[DD-r2SCAN] wurtzite AlN [P63mc], As on Al's site, net spin 1 μB at charge -3 and 0 μB at charge -4 (remark: one charge is never the lowest (negative U); an unsure charge correction; such values missed their lab check): emission FWHM at 0 K for hole capture in charge state -4 = 0.52 eV